Within r²SCAN ΔSCF on r²SCAN+rVV10 geometries, a surface Co atom (bonded to 9 Co, and to C of the adsorbate; 0.1 Å above the adsorbate-free surface's top heavy atom; one of 3 alike) beside reacted AlHMe2 (split into CH3Al (on Co), H (on Co) and CH3 (on Co)) on pristine cobalt (0001) substrate (adsorption density 1.19 nm⁻²) (remark: its lab check passed, but had no case like this; its calibration, in a metal, may not carry over; other products may be lower; about the mean of a spin-split line) is found to have a core-level Co 2p3/2 binding energy (from the Fermi level, calibrated to one measured line) of 778.40 eV.